First-principles data

the reaction Rh(hfac)(CO)2* + O* → Rh(CF3C(O)CC(CF3)O)(CO)2* + OH* on Rh(111), hfac: hexafluoroacetylacetonate / harmonic transition-state theory on r2SCAN+rVV10//rev-vdW-DF2 (remark: the same calculation in rev-vdW-DF2 missed its lab check on barriers; the slab's lower magnetic state isn't used) / log10 of the forward rate constant in s⁻¹ (200 °C, per site at unit coverages): -7.0 / log10 of the forward rate constant in s⁻¹ (300 °C, per site at unit coverages): -3.3 / log10 of the forward rate constant in s⁻¹ (400 °C, per site at unit coverages): -0.8 / log10 of the backward rate constant in s⁻¹ (300 °C, per site at unit coverages): 0.6
Ti vacancy on the Si/Ti-terminated (010) surface of FeB-type TiSi, ideal cut / RPBE + transition-state theory with r2SCAN vibrations (remark: the same calculation in r2SCAN missed its lab check on pure metals' adatoms; uses lower magnetic states in which it wasn't relaxed; this ideal face wouldn't be stable in equilibrium) / log10 of the defect's own diffusion coefficient in cm²/s at 300 °C (across [001]): -14.9 / log10 of the surface mass-transport diffusivity δD in cm³/s at 100 °C (across [001], stoichiometric crystal): -35.8 / log10 of the surface mass-transport diffusivity δD in cm³/s at 300 °C (across [001], stoichiometric crystal): -26.3 / log10 of the surface mass-transport diffusivity δD in cm³/s at 400 °C (across [001], stoichiometric crystal): -23.6
perovskite SrTiO3:La,Al (1 La_Sr + 1 Al_Ti per 4 f.u.), lowest arrangement found, (001) film at +3% biaxial strain, space group P1 / r2SCAN+rVV10 (remark: not checked against measurements; for one orientation of the dopants) / effective coordination number of La: 10.4 / largest displacement of La from its ideal site: 0.16 Å / mean bond length of Ti: 1.951 Å / shortest bond of Ti: 1.874 Å / effective coordination number of Ti: 5.6 / largest displacement of Ti from its ideal site: 0.14 Å
β-Si3N4(0001) with 6.0 NH2 and 6.0 NH per nm², intact adsorbed ZnEt2, coverage 0.67 per nm² / r2SCAN on r2SCAN+rVV10 geometries / shift of the vacuum level by the adsorbate (relative to the adsorbate-free surface): 0.71 eV
O⁺ fragment ion production via e⁻ + MoOCl4 → MoCl4 + O⁺ + 2e⁻ in the gas phase / B2GP-PLYP-D3(BJ)//ωB97X-D3(BJ) (remark: not checked against measurements) / thermochemical threshold energy at 0 K: 18.72 eV
one adsorbed Cu atom at an A-type step (square microfacet) of Cu(111) with an alternating Cu–Ru step edge / transition-state theory on PBEsol (remark: the same calculation in r2SCAN+rVV10 missed its lab check on barriers; the added element's arrangement is assumed) / rate per path of descending the step by a hop (25 °C): 360000 s⁻¹ / rate per path of descending the step by a hop (100 °C): 8.3e+06 s⁻¹ / rate per path of descending the step by a hop (250 °C): 2.9e+08 s⁻¹ / rate per path of descending the step by a hop (400 °C): 2.1e+09 s⁻¹
the gas-phase dissociative electron attachment e⁻ + WFCl2 → WCl2⁻ + F / ωB97M-V//ωB97X-D3(BJ) (remark: not checked against measurements; a ground state's spin is unsure) / thermochemical threshold energy at 0 K: 3.61 eV
AlN, layered hexagonal, buckling suppressed by constraint, Sc dopant on 25% of cation sites, stress-free, one quasi-random Al36Sc12N48 cell / LDA / lattice constant a: 3.374 Å / lattice constant c: 4.200 Å
the gas-phase reaction GaMe3(NH3) → GaMe3 + NH3 / a collision-limit estimate on PBE0-D3(BJ) (remark: not checked against measurements) / log10 of an upper bound on the high-pressure rate constant in s⁻¹ (200 °C): 10.1 / log10 of an upper bound on the high-pressure rate constant in s⁻¹ (300 °C): 11.3 / log10 of an upper bound on the high-pressure rate constant in s⁻¹ (400 °C): 12.1
reaction MoO2(acac)2(g) + 7/4 BH3(g) → Mo(s) + 7/4 BH2OC(CH3)(CHC(CH3)(O))(g) + 5/4 CO2(g) + 7/4 H2(g), acac: acetylacetonate / ωB97M(2) with measured sublimation enthalpies (remark: the same calculation in ωB97M-V missed its lab check) / reaction enthalpy at 298 K: -2.11 eV
amorphous Si4O5N2, reaction Si-N + HF → Si-F + H-N of one molecule with one Si-N bond, at one 1.62 Å bond picked for a low transition state, with the attacked Si bonded to 4 N, and the leaving N to 2 Si at an angle of 142° to the bond / PBE0-D3(BJ) on r2SCAN+rVV10 geometries (remark: a learned potential made the glass; the attacked bond doesn't fully break) / calculated gap of the cell at Γ (at the transition state): 6.56 eV / calculated gap of the cell at Γ (in the product): 6.42 eV
silicon oxycarbide (amorphous, 9 at% C, 0 at% H, model formula Si42C10O64), one H2O molecule, at one cell's bottleneck, centred 2.4 Å from the nearest atom of the undisturbed glass, closest contact H to O 1.98 Å / PBE0-D3(BJ) on r2SCAN+rVV10 geometries (remark: not checked against measurements; the glass is a bond-switching model; for the intact gas, which may also react with the glass; the gas only turns or shifts at the saddle; the top is approximate, as no saddle converged) / barrier to permeation (highest point of the easiest path through the glass, relative to the free gas): -0.06 eV / barrier to diffusion (highest point of the easiest path through the glass, relative to the lowest site): 0.67 eV
methylated silica glass (SiCOH) with equal numbers of methyl groups and Si atoms (simulation cell Si22C22O33H66), reaction Si-CH3 + HF → Si-F + CH4 of one molecule with one Si-CH3 bond, at one 1.86 Å bond picked for a low transition state, with the attacked Si bonded to 2 O and 2 C, and the leaving C to 3 H and 1 Si at angles of 110°, 111° and 112° to the bond / r2SCAN on r2SCAN+rVV10 geometries (remark: not checked against measurements; the glass is a bond-switching model) / energy of the molecule beside the bond before it reacts (relative to the free gas and the empty glass): -0.41 eV
SiO2 on Si(001) (model 2), Si atom (bonded to 1 O at 1.62 Å, 1 H at 1.70 Å and 2 Si at 2.33 to 2.41 Å; bonded to the added H; 1.7 Å into the Si from the interface) at interstitial H (charge +1; 2.5 Å into the Si from the interface) in a stack / HSE06 ΔSCF (remark: atoms' shifts narrowly missed their lab check; one small model of the interface; the frozen core made Si's shifts 12% too large in test molecules) / core-level Si 2p binding-energy shift (relative to the mean line inside the Si without the defect): 2.17 eV
rocksalt-structured AlN with 4.17% of its cation sites taken by Zn and 4.17% by Hf, stress-free, one quasi-random Al44Zn2Hf2N48 cell / PBEsol (remark: the same calculation in r2SCAN+rVV10 missed its lab check) / energy relative to the wurtzite phase: 219.7 meV per formula unit
polar orthorhombic (Pca21) HfO2 with Ba on 3.12% of the cation sites and compensating vacancies on 1.56% of the O sites, stress-free, one quasi-random Hf31BaO63 cell, single domain, axis 1 the long one and 3 along the polarization as counted from fluorite / HSE06 (remark: not checked against measurements) / piezoelectric constant e33: -1.31 C/m² / piezoelectric constant e31: -1.93 C/m² / piezoelectric constant e32: -1.58 C/m² / piezoelectric constant e15: -0.35 C/m² / piezoelectric constant e24: 0.44 C/m²
C vacancy near the SiO2/4H-SiC interface, with SiO2 on both polar faces, 5.8 Å into the 4H-SiC from interface 2, the C face, (000-1), of 4H-SiC against SiO2, at a site bonded to 4 Si / HSE06 (remark: one site in one model) / net spin moment (charge state -2): 0.00 μB / shortest distance across the vacancy, Si-Si (charge state -2): 2.44 Å
a-InZnO (In:Zn = 1:5), defect-free, quenched sample 1 / LAK ΔSCF on r2SCAN geometries (remark: such values missed their lab check; a learned potential made the glass) / change in the mean binding-energy difference O 1s less In 3d (relative to crystalline In2O3): -0.08 eV / change in the mean binding-energy difference O 1s less Zn 2p (relative to crystalline ZnO): -0.35 eV
stack of α-In2Se3 (fourfold side down), α-In2Se3 (fourfold side down) and α-In2Se3 (fourfold side up) (bottom to top) in AbBcA BaAcB AcBbA stacking, sites lettered from the bottom, anions in capitals / HSE06 on r2SCAN+rVV10 geometries (remark: not checked against measurements) / share of the conduction band minimum on layer 2 from the bottom: 7 % / share of the conduction band minimum on layer 3 from the bottom: 1 %
a free-standing (100) film of 7 cation layers cut from anatase (I41/amd) TiO2, bare / LDA on r2SCAN+rVV10 geometries (remark: not checked against measurements; these methods wrongly put other TiO2 phases below rutile) / energy relative to the bulk rutile (P42/mnm) phase: 268.6 meV per cation / energy of the crystal that it was cut from relative to the bulk rutile (P42/mnm) phase: -35.8 meV per cation
HfO4Zr in P2_1, No. 4, P replacing O (P_O), an ordered alloy, on the 2a site with 2 Zr + 1 Hf + 1 O neighbours at a mean 2.21 Å / r2SCAN / Bader charge of the P atom (defect charge +5): 2.35 e / Bader charge of the P atom (defect charge +3): 1.04 e / Bader charge of the P atom (defect charge +1): -0.24 e / Bader charge of the P atom (defect charge -1): -1.32 e
bare MgO(100), surface Mg atom (bonded to 5 O; 2.2 Å below the adsorbate-free surface's top heavy atom) beside intact adsorbed SiCl4, coverage 0.71 per nm² / r2SCAN on r2SCAN+rVV10 geometries (remark: a bond of the surface opens) / Bader charge of Mg (ground state): 1.66 e / Bader charge of Mg (with the core hole, counting its charge): 2.26 e
a-In–Ga–Zn–O with cation ratio In:Ga:Zn = 1:2:1, O atom (bonded to 1 In, 2 Ga and 1 Zn; 3.80 Å from the defect) at an O vacancy (charge 0; the missing O was bonded to 1 In, 1 Ga and 1 Zn; nearest metals Ga at 1.6 Å, Zn at 1.8 Å, In at 2.0 Å, Zn at 3.4 Å and Ga at 3.5 Å) / HSE06 on r2SCAN geometries (remark: such values missed their lab check; a learned potential made the glass) / quadrupole coupling C_Q of ¹⁷O: 4.33 MHz
individual Cu adatom on Co(0001) in the presence of 0.25 ML of coadsorbed S / RPBE (remark: the added element's arrangement is assumed) / distance to the nearest S atom (at the easiest hop's saddle): 2.23 Å / height above the clean surface's outermost atom (at the easiest hop's saddle): 0.37 Å / Bader charge (at the easiest hop's saddle): 0.34 e / magnitude of its Hirshfeld spin moment (at the easiest hop's saddle): 0.01 μB
third transition state in the aqueous cleavage of the Sn-O bond of Sn(OH)2F-OSn(OH)3 (a cluster model of SnO2) by HF with H3O⁺, 3 further explicit waters, etchant at 1 mol/L, its parts already together, a path on which the metal first binds the new group; at this point: Sn-O breaks / ωB97M-V/SMD//B3LYP-D4 / Sn-O Wiberg bond order (bond to the leaving group): 0.06 / intrinsic atomic orbital charge on the central Sn: 2.06 e / intrinsic atomic orbital charge on the leaving O: -0.71 e
electron-induced heterolytic cleavage BO2 → BO⁻ + O⁺ in the gas phase / B2GP-PLYP-D3(BJ)//ωB97X-D3(BJ) (remark: not checked against measurements) / thermochemical threshold energy at 0 K: 16.61 eV
RuSi in Pm-3m, in tension along [110], other stresses relaxed / r2SCAN (remark: past the first instability in r2SCAN) / true tensile stress (at 22.5% tensile strain): 32.5 GPa / true tensile stress (at 25% tensile strain): 32.4 GPa / true tensile stress (at 27.5% tensile strain): 31.9 GPa / true tensile stress (at 30% tensile strain): 31.2 GPa
SiGe in F-43m, recoiling Ge atom, bonded to 4 Si, 144-atom cell at 0 K, kicked along [-0.2 -1 -0.57], 29° from pointing at a bonded neighbour, on a line that passes 1.2 Å from the Si atom 2.1 Å ahead, one trajectory after a recoil of 22.6 eV / r2SCAN molecular dynamics / number of vacant Ge sites left: 0.00 / number of vacant Si sites left: 1 / number of atoms left out of place (interstitial, shifted or on another element's site): 1 / number of atoms that took a like atom's site: 0.00 / final distance of the struck atom from its site: 0.3 Å
clean CoSi2(111) with the surface stacking sequence Si/Co/Si, surface Co atom (bonded to 4 Si, and to N of the adsorbate; 0.7 Å above the adsorbate-free surface's top heavy atom) beside reacted N2O (split into N2 (on Co) and O (on Si)), coverage 0.91 per nm² / PBEsol ΔSCF on r2SCAN+rVV10 geometries (remark: its lab check passed, but had no case like this; other products may be lower) / core-level Co 2p3/2 binding-energy shift (relative to the substrate's own line): -0.32 eV
gaseous Mo(O)MeCl, name: chloro(methyl)oxomolybdenum / PBE0-D3(BJ)//ωB97X-D3(BJ) (remark: the singlet is spin-contaminated, so the true gap is probably about twice this) / electronic energy of the singlet relative to the triplet: 0.33 eV
CH3OH* on Ru(0001) with C5H5 preadsorbed at 1.9 nm⁻², 1.59 nm² cell / RPBE//rev-vdW-DF2 (remark: the same calculation in rev-vdW-DF2 missed its lab check on clean surfaces; the clean surface's cell may differ in width) / change in adsorption energy from the clean surface (positive if weaker): 0.36 eV
an isolated pair of neutral H and Na atoms, lowest electronic state found, spin-unrestricted / scalar-relativistic r2SCAN / expectation value of S² (0.05 Å apart): 0.00 / expectation value of S² (0.07 Å apart): 0.00 / expectation value of S² (0.1 Å apart): 0.00 / expectation value of S² (0.125 Å apart): 0.00 / expectation value of S² (0.15 Å apart): 0.00 / expectation value of S² (0.2 Å apart): 0.00